Calculated properties

Q: What does r2SCAN give for a neutral Se self-interstitial in Ni2Se3 (R-3c, #167) (in the nickel-rich limit, using a cell of 30 atoms)?
A: The formation energy is 3.16 eV.

Q: What does LDA give for the (100) Ga2Pt2Ca surface (I4/mmm, #139) (film thickness 8.2 Å)?
A: The average DOS within approximately ±0.2 eV of the Fermi level is 0.448 states/eV per atom.

Task: estimate the PBEsol+DMFT result for a P dopant on a B site (3-fold site) in Mn2TaB4 (Immm, #71) (1 out of 20).
Answer: long-time d-shell moment in the paramagnet (maximum over sites) 1.737 μB and highest instantaneous on-site magnetic moment of the d electrons 2.451 μB

Q: What does LDA give for CuNi2W (P4/mmm, #123)?
A: The stiffness matrix element C13 is 230.2 GPa, the stiffness matrix element C33 is 303.2 GPa, the stiffness matrix element C44 is 168.9 GPa, the VRH Poisson's ratio is 0.325, the v_L (polycrystal) is 5.559 km/s and the transverse acoustic velocity v_T in polycrystalline form is 2.831 km/s.

Task: estimate the HISS+SOC result for the (010) MoLuO4Cl surface (P-1, #2) (film thickness 11.9 Å).
Answer: conduction band minimum below the vacuum level 4.90 eV

Task: estimate the PBEsol result for a neutral missing S atom in Sc2TeS (R3m, #160) (supercell size: 28 atoms, reference: pure elements).
Answer: formation energy 4.84 eV

Q: What does r2SCAN give for the (111) L12 Pd3Mn surface (Pm-3m, #221) (film thickness 6.7 Å) (remark: doubtful)?
A: The average DOS within approximately ±0.2 eV of the Fermi level is 0.869 states/eV per atom and the spin polarization near E_F is -26.09 %.

Q: What does HSE12 give for a neutral missing Mn atom in Mn2Y3Ge7 (P2/m, #10) (supercell of 24 atoms)?
A: The average DOS within approximately ±0.4 eV of the Fermi level is 0.332 states/eV per atom, the spin polarization near E_F is -21.33 %, the net magnetic moment of the simulation cell (spin only) is 10.05 μB and the maximum atom-resolved spin moment is 3.874 μB.